Calculated properties

MS1 predicts that an As-on-Ti substitution (AsTi) in orthorhombic TiBaO3 (Amm2, #38) (1 out of 6) (remark: doubtful) has a net spin magnetisation per cell of 0.999 Bohr magnetons.

r²SCAN+D3(BJ) gives a neutral Sn vacancy in K2CaSnO4 (P2/m) (32-atom cell) a net spin magnetisation per cell of 4 Bohr magnetons and a highest spin moment of any atom of 0.857 Bohr magnetons.

r²SCAN+D3(BJ) gives a Sc-on-Ge substitution (ScGe) in β-Ge3N4 (1 out of 12) a net spin magnetisation per cell of 0.999 Bohr magnetons and a highest spin moment of any atom of 0.299 Bohr magnetons.

TASK predicts that the neutral Sr vacancy (VSr) (6-fold site) in rhombohedral Sr4Te3 (R-3m, #166) (28-atom supercell) (remark: doubtful: the moment doesn't fit the electron count, so bands are partly filled on this k-mesh) has a net spin magnetisation per cell of 1.773 Bohr magnetons and a highest spin moment of any atom of 0.036 Bohr magnetons.

revTPSS predicts that a Pd-on-Mg substitution (PdMg) in cubic Mg2C (Fm-3m, #225) (6.25% Pd-doped) (remark: doubtful) has a net spin magnetisation per cell of 0.249 Bohr magnetons and a highest spin moment of any atom of 0.055 Bohr magnetons.

r²SCAN+rVV10 gives Nb substituting for Ni in wolframite-type NiMoO4 (P2/c) (1 in 4) (remark: not the ground state; doubtful) a net spin magnetisation per cell of 3 Bohr magnetons and a highest spin moment of any atom of 1.580 Bohr magnetons.

PBEsol predicts that a Ge-on-B substitution (GeB) in a sheet of AgBSe2 (1 out of 8) (remark: doubtful) has a net spin magnetisation per cell of 0.500 Bohr magnetons and a highest spin moment of any atom of 0.064 Bohr magnetons.

r²SCAN+D4 gives N substituting for O in RbAgO2 (Pmmm) (1 in 16) a net spin magnetisation per cell of 1 Bohr magnetons and a highest spin moment of any atom of 0.808 Bohr magnetons.